DFT results

Calculations on the (001) facet of Ag3Au2 (C2/m) (4.5 Å slab) with r²SCAN+SOC yield a work function of 4.40 eV.

Calculations on the (001) surface of Sr8N4O (F-43m) (16.2 Å film) with LDA yield a work function of 2.73 eV.